UOS in P4/nmm, Br_S defect, site fraction 1/8
functional: PET-OMat-S (machine-learned potential)
substitution energy: 0.6 eV

La3NiAl5 in P31m, Si_Al defect (9-fold site), site fraction 1/15
functional: HSE
remark: doubtful: it includes the strain energy of another functional's geometry
substitution energy: -0.7 eV

Ti5Al2C3 MAX phase, Cr_Al defect, site fraction 1/8
functional: r²SCAN
substitution energy: 1.9 eV

ordered In0.6Ga0.4As0.4Sb0.6 in R3m, Ge_As defect (next to 4 In), site fraction 1/8
functional: r2SCAN+SOC
remark: doubtful: it includes the strain energy of another functional's geometry
substitution energy: 1.1 eV

SrPdIn in Pnma, Cd_Pd defect, site fraction 1/8
functional: SOGGA11
remark: doubtful: it includes the strain energy of another functional's geometry
substitution energy: 0.8 eV

VPt3S8 in P-3m1, Bi substituting for Pt (site 1 of 2), 1 in 9
functional: r2SCAN+D3(BJ)
substitution energy: 1.6 eV

Sc8As3Se4 in C2/m, Al_As defect (site 2 of 2), site fraction 1/6
functional: GGA-PBEsol
substitution energy: 3.0 eV

Bi4STe5 in P1, Sb substituting for Te (site 5 of 5), 1 in 15
functional: rVV10
substitution energy: 0.9 eV